Simulation summary

ordered In0.875Al0.125P0.25Sb0.75 [Pm], phosphorus-site tin (next to 4 In), 1 of 4 replaced
functional: HSE06 hybrid DFT
theoretical E_gap (HOMO-LUMO): 0.000 eV

Br6 Ge2 Pb1 [R-3m], neutral bromine vacancy (site 1 of 3), 36-site supercell
functional: r²SCANh
theoretical E_gap (HOMO-LUMO): 0.691 eV
total spin magnetic moment of the cell: 1 μ_B
maximum local spin moment: 0.139 μ_B

stannite-type CZGeSe, zinc-site antimony, 1 of 4 replaced
functional: HSE06 hybrid DFT
theoretical E_gap (HOMO-LUMO): 0.000 eV

Ag1 H2 O5 S1 [P-1], neutral hydrogen vacancy (site 1 of 2), 36-site supercell
functional: DFT (PBEsol)
theoretical E_gap (HOMO-LUMO): 0.000 eV

Pb3 S1 Se5 Sn3 [P3m1], tin-site antimony (site 2 of 3), 1 of 12 replaced
functional: WC
theoretical E_gap (HOMO-LUMO): 0.000 eV

As11 Ga16 Sb4 Se1 [P1]
functional: DFT (PBEsol)
theoretical E_gap (HOMO-LUMO): 0.000 eV

CdHg3Se3Te [R3m], As substituting for Te, 1 in 4
functional: PBEsol+D3(BJ)
theoretical E_gap (HOMO-LUMO): 0.000 eV

Pb3 S2 Se4 Sn3 [P-3m1]
functional: rev-vdW-DF2
remark: doubtful: the k-points may have missed a band edge, or a crossing of bands
theoretical E_gap (HOMO-LUMO): 0.113 eV

Be1 Hf1 Si1 [P63/mmc], silicon-site tin, 1 of 24 replaced
functional: SOGGA
theoretical E_gap (HOMO-LUMO): 0.000 eV

Cd5Hg3Te8 [Cm], Ga substituting for Hg (site 3 of 3), 1 in 9
functional: HSE06 hybrid DFT
theoretical E_gap (HOMO-LUMO): 0.000 eV

CsRb3K2As2 [P3m1], Sn substituting for As (next to 1 Cs, 3 K and 7 Rb), 1 in 8
functional: rSCAN
theoretical E_gap (HOMO-LUMO): 0.000 eV

As3 Ga6 In1 Sb4 [Imm2], neutral antimony vacancy (site 4 of 4), 28-site supercell
functional: HSE06 hybrid DFT
remark: doubtful
theoretical E_gap (HOMO-LUMO): 0.000 eV

Se1 Sr6 Te5 [C2/m], tellurium-site bismuth (site 1 of 3), 1 of 15 replaced
functional: evGW0@r²SCAN
theoretical E_gap (HOMO-LUMO): 1.139 eV

molybdic oxide (MoO3) [P1], neutral molybdenum vacancy (site 3 of 4), 32-site supercell
functional: AM05
theoretical E_gap (HOMO-LUMO): 0.631 eV

pilsenite (Bi4Te3) [R-3m], bismuth-site silver (6-fold site), 1 of 16 replaced
functional: r²SCAN0
remark: doubtful
theoretical E_gap (HOMO-LUMO): 0.000 eV

ordered In0.25Ga0.75As0.125Sb0.875 [P1], indium-site tin (site 2 of 2), 1 of 6 replaced
functional: DFT-LDA
theoretical E_gap (HOMO-LUMO): 0.000 eV

SrV3O7 [Pmmn]
functional: HSE06 hybrid DFT
theoretical E_gap (HOMO-LUMO): 3.643 eV
maximum local spin moment: 0.773 μ_B

Cd2 Hg2 Te7 Zn3 [Cm], neutral cadmium vacancy (site 1 of 2), 42-site supercell
functional: optB88-vdW
theoretical E_gap (HOMO-LUMO): 0.000 eV

Cu1 In1 O6 Si2 [R3]
functional: r²SCANh
theoretical E_gap (HOMO-LUMO): 1.601 eV

tetragonal strontium molybdate(VI), molybdenum-site copper, 1 of 4 replaced
functional: CAM-B3LYP
theoretical E_gap (HOMO-LUMO): 5.624 eV
total spin magnetic moment of the cell: 5 μ_B
maximum local spin moment: 0.879 μ_B

Al7 As5 Sb2 [Imm2], arsenic-site germanium (site 2 of 3), 20% Ge substitution
functional: HSE06 hybrid DFT
theoretical E_gap (HOMO-LUMO): 0.000 eV

Sr2As [I4/mmm], neutral Sr vacancy (9-fold site), 30-atom cell
functional: DFT (PBEsol)
remark: doubtful: the moment doesn't fit the electron count, so bands are partly filled on this k-mesh
theoretical E_gap (HOMO-LUMO): 0.000 eV

In6PAsSb4 [P1], Sn substituting for Sb (site 3 of 4), 1 in 8
functional: r2SCAN meta-GGA
theoretical E_gap (HOMO-LUMO): 0.000 eV

Bi1 Cd2 O6 Y1 [R3]
functional: M05-2X
theoretical E_gap (HOMO-LUMO): 5.886 eV